First-principles data

DFT-r2SCAN gives monoclinic CuHfO₃ (P2₁, monoclinic) a net magnetization of 0.00 μB per atom.

r²SCAN+U predicts that CuCrTiO4 (P2/m) has a calculated band gap of 1.22 eV.

DFT-HSE06 predicts that orthorhombic Cd₃Te₂Se (Imm2, orthorhombic) has a calculated band gap of 1.41 eV.

DFT-r2SCAN predicts that orthorhombic CuScZrS₄ (Imma, orthorhombic) has a calculated direct band gap of 0.08 eV.

r²SCAN+U gives CuNiFeSnO5 (Pmn21) a D_calc of 5.94 g/cm³ and a ΔE vs. competing phases of 53 meV/atom.

DFT-r2SCAN gives monoclinic CuAlTeS (Cc, monoclinic) a net magnetization of 0.00 μB per atom.

r²SCAN+rVV10 gives monoclinic CuSn₂O₃ (Pm, monoclinic) a formation energy per atom of -1.41 eV per atom.

DFT-r2SCAN gives monoclinic SrScO₂ (P2₁/m, monoclinic) a D_calc of 4.08 g/cm³, a ΔE vs. competing phases of 90 meV/atom, a cohesion energy of 5.98 eV per atom and a DOS at the Fermi level of 0.11 per eV per atom.

DFT-HSE06 predicts that monoclinic In₃Al₅As₈ (C2, monoclinic) has a calculated direct band gap of 1.84 eV, a D_calc of 4.52 g/cm³ and a ΔE vs. competing phases of 5 meV/atom.

r²SCAN+rVV10 predicts that cubic AuGeP (P2₁3, cubic) has an elastic shear modulus of 69 GPa and an E of 175 GPa.

DFT-r2SCAN predicts that BaZn4O5 (I4/mcm) has a net magnetization of 0.00 μB per atom.

r²SCAN+U gives Rb3LiMn2ScF11 (C2/m) a D_calc of 3.96 g/cm³ and a ΔE vs. competing phases of 27 meV/atom.

r²SCAN+rVV10 gives triclinic PtSb₄Si₄Te₁₁ (P1, triclinic) an atomic volume of 30.9 Å^3/atom.

DFT-r2SCAN gives trigonal Tb₂Cu₃Cr₃Te₆ (P3̄m1, trigonal) a D_calc of 7.06 g/cm³, a ΔE vs. competing phases of 440 meV/atom and a DOS at the Fermi level of 0.46 per eV per atom.

DFT-r2SCAN predicts that WTeO6 (Imma) has a formation energy per atom of -1.59 eV per atom.

DFT-r2SCAN gives rhombohedral Sc₂Co₃Ni₅ (R3m, rhombohedral) an atomic volume of 12.6 Å^3/atom.

r²SCAN+U gives rhombohedral CoSi(BO₃)₂ (R3̄, rhombohedral) a bulk modulus K of 198 GPa.

DFT-HSE06 gives monoclinic PbFe₄O₇ (P2₁/m, monoclinic) a calculated band gap of 3.15 eV.

DFT-r2SCAN gives BaSn2AsN (Pna21) an atomic volume of 27.9 Å^3/atom.

DFT-r2SCAN predicts that the (101) surface of tetragonal Co₃Ni₄Pt (P4/mmm, tetragonal) has a surface energy γ of 2.33 J/m^2.

DFT-r2SCAN gives BaZnAl2S5 (Pna21) a net magnetization of 0.00 μB per atom.

DFT-PBEsol predicts that orthorhombic Ti₅Co₂NiC₅ (Pmma, orthorhombic) has a bulk modulus K of 235 GPa.

HSE06 with spin-orbit coupling predicts that Bi2Sn3Te3 (Pm-3m) has an energy gap E_g from HSE06 with spin-orbit interaction of 0.00 eV.

the learned potential PET-MAD, at its own relaxed structure and not DFT's predicts that monoclinic Ga₂IrO₅ (P2₁/c, monoclinic) has a volume V after geometry optimisation with a machine-learned force field of 9.98 Å^3/atom, a formation energy from a machine learning potential at its own optimized geometries of -1.566 eV per atom and a formation energy with respect to competing phases, with relaxations and energies from the same ML interatomic potential of 96 meV/atom.

PBEsol+DMFT at 600 K with a fixed double counting, paramagnetic gives tetragonal Li₂CuFeO₄ (I4̄m2, tetragonal) (double counting: fixed, bands: pbesol, kelvin: 600) a DMFT bandgap E_g in the PM phase of 0.0 eV, a largest PM-state long-lived site magnetic moment along one axis calculated with DMFT of 3.78 μ_B and a largest DMFT instantaneous local moment m_inst along the spin quantisation axis of 3.90 μ_B.

r²SCAN+rVV10 gives monoclinic InGaSb₄ (Cm, monoclinic) an atomic volume of 31.1 Å^3/atom.

r²SCAN+rVV10 gives hexagonal V₂AsSe (P6̄m2, hexagonal) an atomic volume of 17.3 Å^3/atom.

r²SCAN+rVV10 gives monoclinic Ba₂Ta₄Se₃S₅ (Pm, monoclinic) an atomic volume of 22.7 Å^3/atom.

DFT-r2SCAN predicts that cubic Mo₃Co (Pm3̄n, cubic) has a net magnetization of 0.55 μB per atom.

DFT-r2SCAN predicts that Mn3RuH (P4/mmm) has a maximum atomic magnetic moment μ_max of 3.32 μ_B, a magnetisation μ_0M of 0.90 T and a modulus of the electron spin polarization P(E_F) of 44 %.

DFT-r2SCAN predicts that Gd3RuO6 (P21/c) (remark: the magnetic order is undecided) has a net magnetization of 0.80 μB per atom.

DFT-HSE06 predicts that triclinic Bi₂Sb₂TeSe₅ (P1̄, triclinic) has a calculated band gap of 0.71 eV.